Simulation summary

crystal; space group; system; theory; remark; result
La3ZrO; Pm-3m, no. 221; (111) slab; r²SCAN+rVV10; -; surface energy 1.2 J/m2
BaPtO3; P63mc, no. 186; -; r²SCAN; -; formation enthalpy -1.7 eV per atom
SrZn2O3; Cmc21, no. 36; -; r²SCAN, at 300 K with vibrations; -; equilibrium volume at 300 K (r2SCAN + phonons) 14.28 Å³/atom
LaSiBO5; P31; -; r²SCANh; -; net spin moment 0.0 μB per atom
K2AsS3; C2/m, no. 12; -; r²SCAN+rVV10; -; average volume per atom 30 Å³/atom
1T-MoS2; -; -; r²SCAN, for the best-conducting or the mean polarisation; above a zero of ε1 at 0.75 eV that is too damped to count; lowest plasmon energy for the most conductive or the average polarisation 7.92 eV
Ag2TeSe2; C2/m, no. 12; -; r²SCAN+rVV10, with independent particles; -; "optical constant k of the film at 365 nm 2.16; optical constant n of the film at a wavelength of 365 nm 2.25"
BaSrTi2O6; I4mm, no. 107; -; HSE06; without LO-TO splitting; maximum zone-center phonon frequency (no LO-TO splitting) 826 cm^-1